Calculations on hexagonal Mo1 S1 Se1 (No. 186) with GFN1-xTB (tight binding) (remark: doubtful: it relaxed to a cell whose proportions differ from the given one's by over 8%) yield a mean atomic volume of 18.9 Å^3/atom.